GaB4P4Sb (I-4) by GGA-PBEsol -> computed Eg 0.94 eV
MoTa4VC6 (P-3m1) by HSE06 -> computed Eg 0.00 eV
SrRu2P2 (I4/mmm) by HSE06 -> computed Eg 0.00 eV
ordered Mo0.75W0.25O3 (Cm) by r²SCAN -> computed Eg 1.52 eV
HfAg2Cs2Se3S (P1) by r²SCAN -> computed Eg 2.33 eV
KIF2 (P6_3/mmc), -1.5% biaxial strain in the (10-10) plane by HSEsol -> computed Eg 2.91 eV
Zn2Au2Ba (I4/mmm) by HSE06 -> computed Eg 0.00 eV
KCuTe (P63/mmc) by HSE03 -> computed Eg 1.47 eV
Ag2CdPt (P4mm) by MS0 -> computed Eg 0.00 eV
NiRuLaCa (Amm2) by HSE06 -> computed Eg 0.00 eV
Nb6C3N2 (C2/m) by AM05 -> computed Eg 0.00 eV
HfO2 (Pca2_1), -4.5% uniaxial strain along [001] by LDA (VWN) -> computed Eg 4.24 eV [expt.: HfO2 (phase not stated): band gap 6.0 eV (gate oxide)]
SbNO (Cc) by GW (G0W0 from r2SCAN) -> computed Eg 3.04 eV
GeSiS2Se2 (C2) by HSE06 -> computed Eg 2.86 eV
K2I3Br (C2/m) by B1WC -> computed Eg 2.94 eV
NaLaOTe (P4/nmm) by r2SCAN+D3(BJ)-ATM -> computed Eg 2.56 eV